How well do first-principles methods describe LiFeSnO4 (Pnma)?

Density. Calculations give 5.12 g/cm³ with r2SCAN+U. Measurements give 5.32 g/cm³ (ramsdellite, powder, high-temperature form).